Computed values

## Cs2TlCrI6 (space group Fm-3m)
r2SCAN+U+rVV10 results
energy above hull: 33 meV/atom
density: 4.98 g/cm³
formation energy with spin-orbit coupling: -1.053 eV/atom

## PtLaCl (space group No. 166)
r2SCAN+rVV10 results
nearest neighbours (Pt–Pt): 2.68 Å
nearest neighbours (La–Pt): 2.94 Å
nearest neighbours (La–Cl): 2.98 Å